{"formula": "Mg2Ti3N2", "sg": "P6_3/mmc", "xc": "r2SCAN meta-GGA", "magnetic moment [μB per atom]": 0.00}
{"formula": "Cu2Cd4ZnInS8", "sg": "P-42m", "xc": "r2SCAN meta-GGA", "formation energy [eV per atom]": -0.68}